a-InGaZnO4 (cooling rate 270 K/ps), In atom (bonded to 5 O; 3.45 Å from the defect) at interstitial H (charge +1; as a hydroxyl; nearest metals Ga at 2.3 Å, Ga at 2.5 Å, In at 3.2 Å, Ga at 3.4 Å and In at 3.5 Å) by DFT-r2SCAN (remark: not checked against measurements; a learned potential made the glass; includes a lasting rearrangement of the glass; without the cell's charged background, about 0.2 eV higher per unit of positive charge; with the core hole its sign may differ) => initial-state In 1s binding-energy shift (relative to its element's mean in the defect-free film) 0.26 eV, initial-state In 1s binding-energy shift (relative to the same atom without the defect) 0.03 eV